* Bi2MgGeO6 (R3), element: O, temperature: 1200, vacancies: 2: PET-MAD corrected by r2SCAN, by classical dynamics log10 of the O tracer diffusion coefficient (or its upper bound) at 1200 K with 2% O vacancies, from MD with a DFT-corrected potential -5.94 cm²/s, base-10 logarithm of the partial ionic conductivity of oxygen at 1200 K with 2% of O sites unoccupied (value or upper bound) -0.30 log₁₀ of S/cm, activation energy for O diffusion with 2% O vacancies from MD with a DFT-corrected potential 0.36 eV
* GaS with 25% GaSe, doped with 10^17.3 cm⁻³ Cd and 10^19.5 cm⁻³ Te, grown at 900 °C with anion share 0.85 and 10^0 bar of hydrogen: VASP (PBEsol with hybrid band edges) (remark: hydrogen from H2 or its compound with the anion, whichever gives it the lower chemical potential) log10 p (cm^-3) 10.22, log10 of the number of compensating elementary charges per cm³ 17.28, thermodynamic supersaturation -0.208 eV
* TiGeSe (P4/nmm): r2SCAN+rVV10 ρ 6.53 g cm⁻³, cohesive energy 4.79 eV per atom, Fermi-level density of states 0.235 per eV per atom
* CrB-type HfAl: r2SCAN meta-GGA magnetic moment per atom 0.0 Bohr magnetons per atom
* MgAl2Cl8 (C2/c): r2SCAN+rVV10 ρ 2.16 g cm⁻³, energy above the convex hull of competing phases 20 meV/atom, cohesive energy 3.74 eV per atom
* Ru6SiP2 (P-62m): r2SCAN meta-GGA ρ 9.69 g cm⁻³, cohesive energy 5.87 eV per atom, Fermi-level density of states 0.641 per eV per atom
* ZrNb2B6 (P6/mmm), H at an interstitial site: r2SCAN meta-GGA E_bind (single H interstitial) -2.08 eV, lattice volume expansion due to a single hydrogen interstitial 2.7 Å3, M_tot(host cell + one H atom) − M_tot(host cell) 0.00 Bohr magnetons
* NaBaPt (F-43m): DFT (PBE) average volume per atom 33 Å^3/atom
* NbOCl3 (Cc): r2SCAN+rVV10 ρ 3.09 g cm⁻³, energy above the convex hull of competing phases 128 meV/atom, cohesive energy 4.56 eV per atom [measured: NbOCl3 (P42/mnm): density 3.05 g/cm³]
* tris(dimethylamido)silane (140 °C): B3LYP-D3(BJ) saddle energies with OrbMol vibrations in transition-state theory and a hole-coating simulation log10 of the exposure required to coat the hole, in Pa·s 6.13, log10 fractional coverage, slower-reacting surface -8.45
* orthorhombic NaTaO3 (Pnma): r2SCAN meta-GGA ion-clamped dielectric constant (r²SCAN) 4.75
* Sn2Bi4TeSe (R3m): rev-vdW-DF2 ρ 7.99 g cm⁻³, Fermi-level density of states 0.05 per eV per atom